Simulation summary

monoclinic SiGe (Cm, no. 8), B_Si center (site 4 of 5), 1 of 15 replaced by rSCAN (remark: doubtful: it includes the strain energy of another functional's geometry) => energy of substitution 0.9 eV
cubic Zn₃V (Pm-3m, no. 221), Ga_Zn center, 1 of 24 replaced by PBE => energy of substitution -0.5 eV
tetragonal PtBaSi₃ (I4mm, no. 107), Sr_Ba center, 1 of 5 replaced by r²SCAN => energy of substitution -0.2 eV
trigonal WTaS₂Se₂ (P3m1, no. 156), Cl_S center (next to 3 W), 1 of 8 replaced by LDA (remark: doubtful: it includes the strain energy of another functional's geometry) => energy of substitution 0.7 eV
tetragonal Al₆MoNb (P4/mmm, no. 123), Si_Al center (next to 8 Al and 4 Mo), 1 of 24 replaced by PBEsol (remark: doubtful: it includes the strain energy of another functional's geometry) => energy of substitution 0.2 eV
monoclinic Pt₃TeS₃Se₂ (Cm, no. 8), Fe_Pt center (next to 3 S, 1 Se and 2 Te), 1 of 9 replaced by r²SCAN (remark: doubtful: it includes the strain energy of another functional's geometry) => energy of substitution 0.7 eV
rhombohedral Zr₃Si₃N₈ (R3, no. 146), Ge_Si center, 1 of 6 replaced by LDA (remark: doubtful: it includes the strain energy of another functional's geometry) => energy of substitution 1.8 eV
cubic Ga₃AlN₄ (P-43m, no. 215), B_Al center, 1 of 4 replaced by PET-MAD-S 1.6 (machine-learned potential) => energy of substitution 2.3 eV
tetragonal Al₂Fe₄WV (P4/mmm, no. 123), Zn_Fe center, 1 of 16 replaced by SevenNet-l3i5 (machine-learned potential) => energy of substitution 0.8 eV
trigonal Zn₃S₂Se (P3m1, no. 156), I_Se center (site 1 of 2), 1 of 8 replaced by PBE => energy of substitution 2.1 eV
CuCd2GaS4 (I-42m), Ag substituting for Cu, 1 in 5 by optB86b-vdW (remark: doubtful: it includes the strain energy of another functional's geometry) => energy of substitution 0.3 eV
rhombohedral SrBa₃Si₈ (R32, no. 155), Zn_Si center (site 2 of 2), 1 of 16 replaced by MS2 (remark: doubtful: it includes the strain energy of another functional's geometry) => energy of substitution 0.2 eV
Mg2Pb (Fm-3m), In substituting for Mg, 1 in 16 by r²SCAN => energy of substitution 0.9 eV
W2Se3Te (P3m1), Bi substituting for Te, 1 in 4 by PBE (remark: doubtful: it includes the strain energy of another functional's geometry) => energy of substitution 1.6 eV
Lu2TaNbO8 (P2), N substituting for O (site 2 of 4), 1 in 16 by PBE => energy of substitution 5.2 eV
Ga3AlAs4 (P-4m2), Ge substituting for Ga (site 1 of 2), under +1% of biaxial strain in the (001) plane, 1 in 12 by r2SCAN+D3(BJ)-ATM => energy of substitution 1.6 eV
cubic Si₅C₃ (P-43m, no. 215), B_Si center (next to 4 Si), 1 of 20 replaced by PBE (remark: doubtful: it includes the strain energy of another functional's geometry) => energy of substitution -1.7 eV
trigonal Cd₆SSe₅ (P3m1, no. 156), Te_Se center (site 3 of 5), 1 of 15 replaced by PBEsol => energy of substitution 0.5 eV
WMoAl10 (P312), Zn substituting for Al (site 4 of 5), 1 in 40 by SevenNet-0 (machine-learned potential) => energy of substitution 0.4 eV
wurtzite SiC, P_C center, 1 of 24 replaced by SCAN (remark: doubtful: it includes the strain energy of another functional's geometry) => energy of substitution 3.5 eV
tetragonal Sn₂CGe (P-4m2, no. 115), Sb_Ge center, 1 of 8 replaced by r²SCAN => energy of substitution 0.5 eV
monoclinic SnAlCu₃Ag₃ (Pm, no. 6), Pd_Cu center (site 1 of 3), 1 of 12 replaced by PBEsol (remark: doubtful: it includes the strain energy of another functional's geometry) => energy of substitution -0.8 eV
γ-CuTi-type AgZr, Au_Ag center, 1 of 16 replaced by PBEsol => energy of substitution -0.9 eV
cubic Cd₄Se₃S (P-43m, no. 215), Ga_Cd center, 1 of 16 replaced by PW91 (remark: doubtful: it includes the strain energy of another functional's geometry) => energy of substitution 0.7 eV
hexagonal SbVS₄ (P-6m2, no. 187), Mo_V center, 1 of 4 replaced by PBE+D3(BJ) => energy of substitution 0.1 eV
hexagonal Cd₃Sc (P6₃/mmc, no. 194), Ta_Sc center, 1 of 6 replaced by PW91 (remark: doubtful: it includes the strain energy of another functional's geometry) => energy of substitution 2.4 eV
rhombohedral ScInO₃ (R3c, no. 161), Pb_In center, 1 of 8 replaced by PET-OMat-S (machine-learned potential) => energy of substitution 2.2 eV
cubic YGa₃N₄ (P-43m, no. 215), Co_Y center, 1 of 4 replaced by rVV10 (remark: doubtful: it includes the strain energy of another functional's geometry) => energy of substitution 3.9 eV
tetragonal NaLi₄F₅ (I4/mmm, no. 139), Zn_Li center (site 1 of 2), 1 of 20 replaced by LDA (remark: doubtful: it includes the strain energy of another functional's geometry) => energy of substitution 5.5 eV
Sn2S3Se (P3m1), Ga substituting for Sn (site 4 of 4), 1 in 12 by PBE+D3(BJ) => energy of substitution 0.9 eV
rhombohedral Sn₂ZnMgO₆ (R3, no. 146), Ga_Zn center, 1 of 4 replaced by PBEsol+D3 (remark: doubtful: it includes the strain energy of another functional's geometry) => energy of substitution 0.2 eV
orthorhombic SiGeO₄ (Cmmm, no. 65), Ga_Ge center, 1 of 4 replaced by PBEsol (remark: doubtful: it includes the strain energy of another functional's geometry) => energy of substitution 0.8 eV